Simulation summary

- zirconium titanium nitride (ZrTi3N4) (space group #166): r2SCAN with the coupling to phonons linear specific heat coefficient at the r2SCAN level 13.16 mJ/(mol K²)
- Ho2CF2 (space group #164): the Bethe-Salpeter equation for an X-ray absorption spectrum (on r2SCAN's bands) BSE absorption cross-section at the first C K-edge peak 2.30 Mb
- RhNb8Si2Sb4 (space group #121): DFT (r2SCAN) B_0 168 GPa
- SiTe (space group #36), temperature: 300, mass of: Te, mass: 79.0: Boltzmann equation in r2SCAN+D4, with Te's mass set to 79 wave-like tunneling fraction of the lattice thermal conductivity at 300 K from the Boltzmann transport equation in r2SCAN with the mass of one element altered 0.33 %, Γ_4ph/Γ_total of heat-carrying phonons at 300 K (r2SCAN, BTE, mass of one element changed) 10.2 %, phonon mean free path at 50% cumulative lattice thermal conductivity at 300 K (BTE, r2SCAN, one element's mass changed) 33.4 nm, lattice thermal conductivity along the a axis at 300 K from the Boltzmann transport equation in r2SCAN with the atomic mass of one element changed 15.83 W m⁻¹ K⁻¹, r2SCAN lattice thermal conductivity κ_lat in the b direction at 300 K from the Boltzmann transport equation with one element's mass altered 1.47 W m⁻¹ K⁻¹, c-axis lattice thermal conductivity at 300 K from the Boltzmann transport equation in r2SCAN with the atomic mass of one element altered 16.79 W m⁻¹ K⁻¹
- ordered ZnTe0.25Se0.75 (space group #31): r2SCAN+rVV10 density 5.46 g/cm³, E_compound − E_competing phases 16 meV/atom, atomization energy per atom 2.91 eV/atom
- C40 Sn2Hf, (10-10)-oriented surface: DFT (r2SCAN) surface energy 1.2 J/m²
- InCuTeS (space group #24), (1 0 1)-oriented surface: DFT (r2SCAN) surface energy 0.3 J/m²
- gadolinium copper oxide (Gd3CuO6) (space group #2), temperature: 300, grain: 20: Boltzmann equation in r2SCAN+U (remark: without scattering by spins) average lattice thermal conductivity at 300 K from the Boltzmann transport equation with r2SCAN+U 3.63 W m⁻¹ K⁻¹, lowest directional κ_L at 300 K (r2SCAN+U, phonon BTE) 3.13 W m⁻¹ K⁻¹, κ_L,max/κ_L,min at 300 K from the r²SCAN+U phonon BTE 1.31, orientationally averaged lattice contribution to the thermal conductivity for a crystallite size of 20 nm at 300 K (DFT+U, r2SCAN functional) 2.01 W m⁻¹ K⁻¹
- RbNa3Ag8 (space group R3m): linear response in r2SCAN electron-phonon coupling strength from r²SCAN with any correction for spin-orbit interaction 0.26
- Ag-Ti-In compound Ag2TiIn (space group #225): Meep, on r2SCAN extinction ratio of the wire-grid polariser at a wavelength of 365 nm 35.5 dB, transmission of the wire grid at 365 nm 65 %
- WTe3O12 (space group #2), temperature: 300, mass of: W, mass: 127.6: Boltzmann equation in r2SCAN+rVV10, with W's mass set to 127.6 wave-like tunneling fraction of the lattice thermal conductivity at 300 K from the Boltzmann transport equation in r2SCAN with the mass of one element altered 1.00 %, Γ_4ph/Γ_total of heat-carrying phonons at 300 K (r2SCAN, BTE, mass of one element changed) 3.0 %, phonon mean free path at 50% cumulative lattice thermal conductivity at 300 K (BTE, r2SCAN, one element's mass changed) 66.2 nm, lattice thermal conductivity along the a axis at 300 K from the Boltzmann transport equation in r2SCAN with the atomic mass of one element changed 34.90 W m⁻¹ K⁻¹, r2SCAN lattice thermal conductivity κ_lat in the b direction at 300 K from the Boltzmann transport equation with one element's mass altered 41.58 W m⁻¹ K⁻¹, c-axis lattice thermal conductivity at 300 K from the Boltzmann transport equation in r2SCAN with the atomic mass of one element altered 35.29 W m⁻¹ K⁻¹
- praseodymium scandium oxide (PrScO3) (space group #62): Boltzmann equation in r2SCAN ratio of coherence conductivity κ_c to total lattice thermal conductivity κ_L at 300 K (BTE with the r2SCAN functional) 7.43 %, r2SCAN Boltzmann-transport lattice thermal conductivity anisotropy (highest/lowest direction) at 300 K 1.17, lowest directional κ_L at 300 K (r2SCAN, phonon BTE) 5.04 W m⁻¹ K⁻¹, mean phonon Γ/ω at 300 K (r2SCAN BTE) 2.40 %, average κ_L (r2SCAN, 300 K) 5.5 W m⁻¹ K⁻¹
- Cs2Mg3Te4 (space group Ibam): Boltzmann equation in the hybrid HSE06 coherence fraction κ_C/κ_L at 300 K (HSE06, BTE) 20.28 %, highest-to-lowest directional ratio of lattice thermal conductivity κ_l at 300 K obtained by solving the BTE with HSE06 1.92, κ_L along the lowest-κ direction at 300 K (HSE06, BTE) 0.33 W m⁻¹ K⁻¹, HSE06 mean relative line width of the phonon modes at 300 K from the Peierls-Boltzmann equation 3.10 %, directionally averaged HSE06 κ_L at 300 K 0.50 W m⁻¹ K⁻¹
- elpasolite InNaCs2Cl6: DD-r2SCANH with spin-orbit coupling difference between the lowest direct and fundamental band gaps (E_dir − E_g) in DD-r2SCANH 0.00 eV
- Cd5TeS4 (space group I-4), temperature: 300: r2SCAN+rVV10 phonon thermal conductivity along the c axis at 300 K from r2SCAN Boltzmann transport calculations 4.26 W m⁻¹ K⁻¹
- ScSbS3 (space group Pnma): r2SCAN+rVV10 density 3.80 g/cm³, E_compound − E_competing phases 1 meV/atom, atomization energy per atom 4.51 eV/atom
- rubidium lanthanum cadmium telluride (RbLaCdTe3) (space group #63): hybrid DFT (HSE06) theoretical direct gap E_g^dir 2.40 eV
- holmium cobalt germanide (HoCoGe3) (space group #65): DFT (r2SCAN) B_0 112 GPa
- MgCu2SiTeSe3 (space group #8): DFT (r2SCAN) (remark: without LO-TO splitting) highest-frequency Γ mode without LO–TO splitting 395 1/cm
- Ca3Al3SbSi2O14 (space group P321): DFT (r2SCAN) B_0 118 GPa
- Bi6TeO12 (space group #148), (11-20)-oriented surface: r2SCAN+rVV10 ionisation energy 5.2 eV
- Ti2AgC (space group P63/mmc): DFT (r2SCAN) (remark: the magnetic order is undecided) largest site-resolved magnetic moment 0.11 μB, spontaneous magnetization 0.11 T, magnitude of the spin polarization at the Fermi level 32 %
- ScTaP2O12S (space group #9), (0 1 0)-oriented surface: DFT (r2SCAN) ionisation energy 8.1 eV
- bismuth titanium niobium oxide (BiTiNbO6) (space group #33): hybrid DFT (HSE06) theoretical bandgap energy 3.7 eV